compound & space group & functional & energy of mixing from ZrTiO4 and ZrHfO4 in the Cmmm structure [meV/atom] \\
\hline
ordered Zr0.5Hf0.25Ti0.25O2 & No. 71 & MACE-MPA-0 (machine-learned potential) & 9.247 \\